Computed values

With HSE06, we obtain for interstitial C near the interface of SiO2 on 4H-SiC(1-100) (0.6 Å into the amorphous SiO2 from interface 2, bonded to 1 O + 1 Si at charge +2, bonded to 3 Si at charge -2) (remark: one site in one model; this method missed its lab check) a vertical transition level for charge +1 to 0 above the VBM of 4H-SiC of 1.41 eV, an E_rel (q: +1 → 0, after the vertical transition) of 0.68 eV, a vertical transition level for charge 0 to +1 above the VBM of 4H-SiC of 0.12 eV, an E_rel (q: 0 → +1, after the vertical transition) of 0.60 eV and an offset ΔQ of the potential energy minima in the configuration coordinate diagram, +1/0 of 1.1 amu^½ Å.

With HSE06, we obtain for an interstitial C defect in the near-interface region of an Al2O3/4H-SiC(0001) stack (4.4 Å inside the a-Al2O3 layer, measured from interface 2 with the C-face (000-1) of 4H-SiC, charge +2: bonded to 1 Al + 2 O, charge -2: bonded to 3 Al + 1 O) (remark: one site in one model; the glass itself may hold the carrier; includes a wider rearrangement of the stack; the defect moves or rebonds away from this site; this method missed its lab check; includes rebonding) a vertical transition level for charge -2 to -1 above the VBM of 4H-SiC of 0.22 eV, an E_rel (q: -2 → -1, after the vertical transition) of 2.16 eV and an offset ΔQ of the potential energy minima in the configuration coordinate diagram, -1/-2 of 8.7 amu^½ Å.